Computed values

PBEsol predicts that monoclinic silver tellurite [C2/m] (-3% strain along the [100] axis, no transverse cell relaxation) has a mean electron effective mass of 1.08 m_e.
r2SCAN gives tetragonal SrLi<sub>4</sub>Se<sub>2</sub>Cl<sub>2</sub> [P4/mmm] a mean electron effective mass of 0.72 m_e.
LDA gives MgCdHf2O6 [R3] a mean electron effective mass of 0.46 m_e.
TPSS predicts that monoclinic ordered Zr<sub>0.5</sub>Hf<sub>0.5</sub>O<sub>2</sub> [P2<sub>1</sub>] has a mean electron effective mass of 1.40 m_e.
mBJ predicts that alpha-quartz silica has a mean electron effective mass of 0.57 m_e. As measured, SiO2 (amorphous) has an electron mass of 0.5 m_e (film, tunnelling effective mass, thermally grown thin oxide, Fowler-Nordheim tunnelling).
PBEsol predicts that TiSnSi2O8 [Pmmm] has a mean electron effective mass of 0.82 m_e.
GLLB-SC predicts that orthorhombic ordered Sn<sub>0.5</sub>Ge<sub>0.5</sub>Se [Pmn2<sub>1</sub>] (remark: doubtful) has a mean electron effective mass of 0.24 m_e.
vdW-DF-C09 predicts that tetragonal ordered GaP<sub>0.4</sub>As<sub>0.6</sub> [I-4m2] has a mean electron effective mass of 0.04 m_e.
rev-vdW-DF2 predicts that GaB2N3 [Cmcm] has a mean electron effective mass of 0.53 m_e.
LDA predicts that orthorhombic AlScYN<sub>3</sub> [Imm2] (+3.6% strain along the [001] axis, no transverse cell relaxation) has a mean electron effective mass of 0.29 m_e.
WC predicts that CaMgNF [I-4m2] has a mean electron effective mass of 0.25 m_e.
PBEsol predicts that monoclinic TiLi<sub>4</sub>CO<sub>6</sub> [C2] (remark: doubtful) has a mean electron effective mass of 7.14 m_e.
PBE predicts that GeSi4C5 [I-4m2] (+2.4% biaxial strain in the (001) plane) has a mean electron effective mass of 0.34 m_e.
LDA predicts that ordered MgS0.25Se0.25Te0.5 [Imm2, no. 44] has a mean electron effective mass of 0.24 m_e.
LDA predicts that cubic copper(I) chloride [F-43m] (at the lattice parameters of CuBr) has a mean electron effective mass of 0.23 m_e. When unstrained CuCl (cubic (Td), F-43m) is measured, the electron mass is 0.4 m_e (single crystal).
optB88-vdW gives orthorhombic AlB<sub>2</sub>N<sub>3</sub> [Cmc2<sub>1</sub>] (P = 8 GPa) a mean electron effective mass of 0.90 m_e.
PBEsol gives ferroelectric orthorhombic hafnia (biaxially strained by +0.8% in the (010) plane) a mean electron effective mass of 1.72 m_e.
optB88-vdW gives tetragonal SnHfSr<sub>2</sub>O<sub>6</sub> [I4/m] (remark: doubtful) a mean electron effective mass of 0.48 m_e.
MS2 gives trigonal AlGa<sub>4</sub>InN<sub>6</sub> [P3m1] (-3% uniaxial deformation along [0001]) a mean electron effective mass of 0.17 m_e.
PBE gives hexagonal ZnCa<sub>5</sub>O<sub>6</sub> [P-6m2] a mean electron effective mass of 0.50 m_e.
SCAN predicts that monoclinic AlSc<sub>3</sub>Y<sub>2</sub>N<sub>6</sub> [Cm] has a mean electron effective mass of 0.28 m_e.
r2SCAN gives tetragonal Mg<sub>2</sub>Na<sub>2</sub>CS [P4mm] (biaxially strained by +0.75% in the (001) plane) a mean electron effective mass of 0.21 m_e.
RPBE predicts that Na3Li3As2 [P3m1] has a mean electron effective mass of 0.10 m_e.
LDA predicts that cubic AlSrLi<sub>3</sub>Te<sub>4</sub> [P-43m] (biaxially strained by -1% in the (001) plane) has a mean electron effective mass of 0.30 m_e.